amorphous indium zinc oxide with an atomic In:Zn ratio of 2:1, O atom (bonded to 1 In and 3 Zn; 3.51 Å from the defect) at an O vacancy (charge +2; the missing O was bonded to 2 In and 2 Zn; nearest metals Zn at 2.1 Å, In at 2.4 Å, Zn at 2.5 Å, In at 2.7 Å and In at 3.2 Å)
functional: r2SCAN
remark: such values missed their lab check; a learned potential made the glass; the sign means little, as η is near 1
C_Q (e²qQ/h) of ¹⁷O: -2.27 MHz
asymmetry parameter of the nuclear quadrupole interaction: 0.90

a-InGaZnO (In:Ga:Zn = 1:3:2), O atom (bonded to 1 In, 1 Ga and 2 Zn; 2.89 Å from the defect) at an O vacancy holding two H (charge +2; as one H on metal and a hydroxyl; the missing O was bonded to 2 Ga and 2 Zn; nearest metals Zn at 1.5 Å, Ga at 1.9 Å, Zn at 2.2 Å, Ga at 2.3 Å and Ga at 3.3 Å)
functional: HSE06 on r²SCAN geometries
remark: such values missed their lab check; a learned potential made the glass
C_Q (e²qQ/h) of ¹⁷O: -3.11 MHz

amorphous In-Ga-Zn oxide (In:Ga:Zn = 1:2:1), O atom (bonded to 2 In and 2 Ga; 3.75 Å from the defect) at an O vacancy (charge +2; the missing O was bonded to 1 In and 3 Ga; nearest metals In at 2.0 Å, Ga at 2.3 Å, Ga at 2.3 Å, Ga at 2.6 Å and Ga at 3.4 Å)
functional: LAK on r²SCAN geometries
remark: such values missed their lab check; a learned potential made the glass; includes a lasting rearrangement of the glass
C_Q (e²qQ/h) of ¹⁷O: 2.13 MHz

amorphous In-Ga-Zn oxide (In:Ga:Zn = 2:1:3), O atom (bonded to 2 In and 2 Ga at 2.03 to 2.25 Å), defect-free, quenched sample 4
functional: r²SCAN with semicore states
remark: such values missed their lab check; a learned potential made the glass
C_Q (e²qQ/h) of ¹⁷O: 3.34 MHz

a-InGaZnO (In:Ga:Zn = 5:1:3), O atom (bonded to 2 In, 1 Ga and 1 Zn; 3.73 Å from the defect) at interstitial H (charge -1; as a hydroxyl; nearest metals In at 2.5 Å, In at 2.6 Å, In at 2.6 Å, Ga at 2.7 Å and Zn at 3.0 Å)
functional: HSE06 on r²SCAN geometries
remark: such values missed their lab check; a learned potential made the glass; it may ionize in a larger cell; metals trap two of the electrons, and in HSE06 such forms are almost never as stable as charge +1
C_Q (e²qQ/h) of ¹⁷O: 2.63 MHz

amorphous Ga-Zn oxide (Ga:Zn = 1:1), O atom (bonded to 3 Ga at 1.86 to 1.89 Å), defect-free, quenched sample 8
functional: r²SCAN with semicore states
remark: such values missed their lab check; a learned potential made the glass
C_Q (e²qQ/h) of ¹⁷O: 5.44 MHz

amorphous indium gallium oxide with an atomic In:Ga ratio of 2:1, O atom (bonded to 1 In and 2 Ga at 1.89 to 2.12 Å), pristine structure from quench run 6
functional: r²SCAN with semicore states
remark: such values missed their lab check; a learned potential made the glass
C_Q (e²qQ/h) of ¹⁷O: 4.73 MHz

amorphous indium gallium oxide with an atomic In:Ga ratio of 1:1, O atom (bonded to 2 In and 1 Ga; to 2 In and 2 Ga without the defect; 1.69 Å from the defect) at an O vacancy (charge +2; the missing O was bonded to 2 In and 1 Ga; nearest metals In at 1.9 Å, In at 2.3 Å, Ga at 2.6 Å, Ga at 3.1 Å and In at 3.2 Å)
functional: HSE06 on r²SCAN geometries
remark: such values missed their lab check; a learned potential made the glass
C_Q (e²qQ/h) of ¹⁷O: -1.66 MHz